DFT results

formula; system; method; remark; result
LaAlO3 glass; reaction Al-O + CH3OH → Al-OCH3 + H-O of one molecule with one Al-O bond, at one 1.81 Å bond picked as typical, with the attacked Al bonded to 4 O, and the leaving O to 2 Al and 2 La at angles of 94°, 97° and 158° to the bond; transition-state theory on r2SCAN+rVV10; "not checked against measurements; a learned potential made the glass; other bonds change too; the search is unsure in glasses with a metal; includes the molecule's move from another atom, where it may react more easily; rough, as the saddle's unstable mode wasn't resolved; the attacked bond doesn't fully break; no tunnelling or back reaction"; "log10 of the first-order rate constant in s⁻¹ at 400 °C for a molecule adjacent to the bond 5.2; log10 of the first-order rate constant in s⁻¹ at 900 °C for a molecule adjacent to the bond 8.7"
hydrogenated amorphous silicon carbonitride (SiCN:H) with 21% H (modelled as Si46N32C26H28); reaction Si-H + H2 → Si-H + H2 of one molecule with one Si-H bond, at one 1.49 Å bond picked for a low transition state, with the attacked Si bonded to 1 H, 1 N and 2 C, and the leaving H to 1 Si; transition-state theory on r2SCAN+rVV10; "not checked against measurements; the glass is a bond-switching model; other bonds change too; this glass's gap and easiest reactions may be those of defects; no tunnelling or back reaction"; "log10 of the first-order rate constant in s⁻¹ at 400 °C for a molecule adjacent to the bond -7.7; log10 per-bond rate (s⁻¹, equilibrated with 1 bar of gas, 400 °C) -9.9; log10 of the first-order rate constant in s⁻¹ at 900 °C for a molecule adjacent to the bond -0.6; log10 per-bond rate (s⁻¹, equilibrated with 1 bar of gas, 900 °C) -2.9"
inward diffusion of F at the Ru/Si-terminated CsCl-type RuSi(110) surface; the most weakly bound atom of an adsorbed layer of 5.5 F atoms/nm² (4 per cell), with the others left on the surface, from its most stable site on the surface to that 2.15 to 4.3 Å deep; BEEF-vdW + harmonic transition-state theory on rescaled rev-vdW-DF2 geometries and vibrations; "not checked against measurements; metastable, as a structure with another adatom moved lies lower; a lower route may have been missed; a lower minimum on the outer side makes the barrier from there higher; the saddle leads to a state with a displaced host atom; the saddle leads to a state with another adatom moved"; "base-10 logarithm of the rate constant in s⁻¹ at 200 °C -40.1; base-10 logarithm of the rate constant in s⁻¹ at 300 °C -31.1; base-10 logarithm of the rate constant in s⁻¹ at 400 °C -24.7"
HfAl2O5 glass; reaction Hf-O + H2 → Hf-H + H-O of one molecule with one Hf-O bond, at one 2.11 Å bond picked as typical, with the attacked Hf bonded to 8 O, and the leaving O to 2 Al and 1 Hf at angles of 106° and 113° to the bond; transition-state theory on r2SCAN+rVV10; "not checked against measurements; a learned potential made the glass; other bonds change too; the search is unsure in glasses with a metal; the attacked bond doesn't fully break; no tunnelling or back reaction"; "log10 of the first-order rate constant in s⁻¹ at 400 °C for a molecule adjacent to the bond 5.8; log10 per-bond rate (s⁻¹, equilibrated with 1 bar of gas, 400 °C) -12.8; log10 of the first-order rate constant in s⁻¹ at 900 °C for a molecule adjacent to the bond 8.7; log10 per-bond rate (s⁻¹, equilibrated with 1 bar of gas, 900 °C) -4.8"
GeSe2 glass; reaction Ge-Se + H2O → Ge-OH + H-Se of one molecule with one Ge-Se bond, at one 2.4 Å bond picked for a low product, with the attacked Ge bonded to 4 Se, and the leaving Se to 1 Se and 1 Ge at an angle of 108° to the bond; transition-state theory on r2SCAN+rVV10; "not checked against measurements; a learned potential made the glass; may be several orders of magnitude too high; a higher saddle may lie on the way; no tunnelling or back reaction"; "log10 of the first-order rate constant in s⁻¹ at 25 °C for a molecule adjacent to the bond -4.3; log10 per-bond rate (s⁻¹, equilibrated with 1 bar of gas, 25 °C) -8.8"
N penetration into MnP-type RhSi through its Si-terminated (011) surface; axes b < a < c, the most weakly bound atom of an adsorbed layer of 5.1 N atoms/nm² (4 per cell), with the others left on the surface, from its most stable site on the surface to that up to 2.15 Å deep; RPBE + harmonic transition-state theory on rescaled rev-vdW-DF2 geometries and vibrations; "not checked against measurements; metastable, as a structure with another adatom moved lies lower; the saddle leads to a state with another adatom moved"; "base-10 logarithm of the rate constant in s⁻¹ at 200 °C -4.6; base-10 logarithm of the rate constant in s⁻¹ at 300 °C -1.5; base-10 logarithm of the rate constant in s⁻¹ at 400 °C 0.6"
N diffusion toward the bulk at the (111) face of Ni in its ferromagnetic state; the most weakly bound atom of an adsorbed layer of 4.2 N atoms/nm² (2 per cell), with the others left on the surface, from its most stable site on the surface to that up to 2.15 Å deep; BEEF-vdW + harmonic transition-state theory on rescaled rev-vdW-DF2 geometries and vibrations; "not checked against measurements; the saddle leads to a state with another adatom moved"; "base-10 logarithm of the rate constant in s⁻¹ at 200 °C 1.9; base-10 logarithm of the rate constant in s⁻¹ at 300 °C 3.9; base-10 logarithm of the rate constant in s⁻¹ at 400 °C 5.3"
inward diffusive transport of sulfur at the stepped (10-15)-oriented Ru surface; 1.0 S atoms/nm², from its most stable site on the surface to that up to 2.15 Å deep; r2SCAN+rVV10 + harmonic transition-state theory on rescaled rev-vdW-DF2 geometries and vibrations; "not checked against measurements; the saddle leads to a state with a displaced host atom"; "base-10 logarithm of the rate constant in s⁻¹ at 200 °C -40.4; base-10 logarithm of the rate constant in s⁻¹ at 300 °C -31.2; base-10 logarithm of the rate constant in s⁻¹ at 400 °C -24.8"
ZrSiO4 glass; reaction Zr-O + NH3 → Zr-NH2 + H-O of one molecule with one Zr-O bond, at one 1.93 Å bond picked for a low transition state and for a low product, with the attacked Zr bonded to 7 O, and the leaving O to 2 Zr at an angle of 116° to the bond; transition-state theory on r2SCAN+rVV10; "not checked against measurements; a learned potential made the glass; other bonds change too; the search is unsure in glasses with a metal; the attacked bond doesn't fully break; no tunnelling or back reaction"; "log10 of the first-order rate constant in s⁻¹ at 400 °C for a molecule adjacent to the bond 7.4; log10 per-bond rate (s⁻¹, equilibrated with 1 bar of gas, 400 °C) 4.5; log10 of the first-order rate constant in s⁻¹ at 900 °C for a molecule adjacent to the bond 9.7; log10 per-bond rate (s⁻¹, equilibrated with 1 bar of gas, 900 °C) 4.7"
inward diffusion of N at the Si/Ti-terminated C54-TiSi2(131) surface; axes a < b < c, the most weakly bound atom of an adsorbed layer of 5.4 N atoms/nm² (4 per cell), with the others left on the surface, from its most stable site up to 2.15 Å deep to that 2.15 to 4.3 Å deep; RPBE + harmonic transition-state theory on rescaled rev-vdW-DF2 geometries and vibrations; "not checked against measurements; metastable, as a structure with a displaced host atom lies lower"; "base-10 logarithm of the rate constant in s⁻¹ at 200 °C -7.2; base-10 logarithm of the rate constant in s⁻¹ at 300 °C -3.7; base-10 logarithm of the rate constant in s⁻¹ at 400 °C -1.2"
gas-phase reaction CH2CCHCHCHCCH → CHCCHCCHCCH + H2; -; transition-state theory on PBE0-D3(BJ) with Lindemann falloff; the same calculation in ωB97M-V missed its lab check on main-group rates; log10 of the rate coefficient in s⁻¹ at 300 °C with N2 as bath gas at 100 Pa -19.6
Ta3N5 glass; reaction Ta-N + H2 → Ta-H + H-N of one molecule with one Ta-N bond, at one 2.2 Å bond picked for a low transition state, with the attacked Ta bonded to 6 N, and the leaving N to 4 Ta at angles of 96°, 98° and 160° to the bond; transition-state theory on r2SCAN+rVV10; "not checked against measurements; a learned potential made the glass; the search is unsure in glasses with a metal; the attacked bond doesn't fully break; no tunnelling or back reaction"; "log10 of the first-order rate constant in s⁻¹ at 400 °C for a molecule adjacent to the bond 10.1; log10 per-bond rate (s⁻¹, equilibrated with 1 bar of gas, 400 °C) -0.3; log10 of the first-order rate constant in s⁻¹ at 900 °C for a molecule adjacent to the bond 11.1; log10 per-bond rate (s⁻¹, equilibrated with 1 bar of gas, 900 °C) 2.5"
a-SiO2 after densification; reaction Si-O + NH3 → Si-NH2 + H-O of one molecule with one Si-O bond, at one 1.65 Å bond picked for a low transition state, with the attacked Si bonded to 4 O, and the leaving O to 2 Si at an angle of 123° to the bond; transition-state theory on r2SCAN+rVV10; "not checked against measurements; the glass is a bond-switching model; may be several orders of magnitude too high; no tunnelling or back reaction"; "log10 of the first-order rate constant in s⁻¹ at 25 °C for a molecule adjacent to the bond 0.0; log10 per-bond rate (s⁻¹, equilibrated with 1 bar of gas, 25 °C) -0.2"
inward diffusive transport of N at the mixed Ni–Si termination of NiSi(010); axes b < a < c, the most weakly bound atom of an adsorbed layer of 10.4 N atoms/nm² (6 per cell), with the others left on the surface, from its most stable site on the surface to that up to 2.15 Å deep; rev-vdW-DF2 + harmonic transition-state theory; "not checked against measurements; a lower route may have been missed; the saddle leads to a state with a displaced host atom"; "base-10 logarithm of the rate constant in s⁻¹ at 200 °C -2.5; base-10 logarithm of the rate constant in s⁻¹ at 300 °C 0.2; base-10 logarithm of the rate constant in s⁻¹ at 400 °C 2.1"
F penetration into γ-TiAl through its Al-terminated (110) surface; indices of the four-atom cell, the most weakly bound atom of an adsorbed layer of 10.2 F atoms/nm² (7 per cell), with the others left on the surface, from its most stable site on the surface to that up to 2.15 Å deep; BEEF-vdW + harmonic transition-state theory on rescaled rev-vdW-DF2 geometries and vibrations; "not checked against measurements; a lower route may have been missed; rough, as the saddle is mainly a motion of other atoms"; "base-10 logarithm of the rate constant in s⁻¹ at 200 °C -14.5; base-10 logarithm of the rate constant in s⁻¹ at 300 °C -9.8; base-10 logarithm of the rate constant in s⁻¹ at 400 °C -6.5"
inward diffusion of P at the Si-terminated hexagonal MoSi2(10-11) surface; 1.4 P atoms/nm², from its most stable site on the surface to that up to 2.15 Å deep; rev-vdW-DF2 + harmonic transition-state theory; "not checked against measurements; the saddle leads to a state with a displaced host atom"; "base-10 logarithm of the rate constant in s⁻¹ at 200 °C -35.2; base-10 logarithm of the rate constant in s⁻¹ at 300 °C -26.9; base-10 logarithm of the rate constant in s⁻¹ at 400 °C -21.0"